According to r2SCAN+rVV10, MgAl2Se4 (space group R-3m) has a ΔE$_{f}$ of -1.13 eV per atom.
At the r2SCAN meta-GGA level, ZnGa$_{2}$TiO$_{6}$ (space group R3) shows a ΔE$_{f}$ of -2.33 eV per atom.
According to r2SCAN+rVV10, Sc3InHf2S10 (space group I41/amd) has a ΔE$_{f}$ of -1.81 eV per atom.
According to r2SCAN+U, NiFe3O5F (space group P21) has a ΔE$_{f}$ of -1.73 eV per atom.